{"compound": "O-vacancy defect in a-InGaZnO₄ cooled at 270 K ps⁻¹", "system": "structure 8, 168 atoms per cell", "method": "HSE06 + transition-state theory with r²SCAN prefactors", "remark": "a learned potential made the glass; not checked against measurements; corrected for the glass's own relaxation", "log₁₀(D / cm² s⁻¹) in charge state +2 at 100 °C": -19.4, "log₁₀(D / cm² s⁻¹) in charge state +2 at 200 °C": -15.7, "log₁₀(D / cm² s⁻¹) in charge state +2 at 300 °C": -13.3, "log₁₀(D / cm² s⁻¹) in charge state +2 at 400 °C": -11.6}